DFT results

hexagonal La2O3 (P-3m1), H_i–Hf_La complex; HSE06 (remark: a level of Hf_La–H_i(-1) may be missing); magnetic moment (q = -1) 1 μ_B
wurtzite GaN (P63mc), F on N's site; HSE06; magnetic moment (q = +2) 0 μ_B; magnetic moment (q = 0) 0 μ_B